Formula; Symmetry; Functional; Calculated least direct gap [eV]
B2TeO6; R-3; HSE06; 5.44
K2CuP; Cmcm; HSE06; 1.99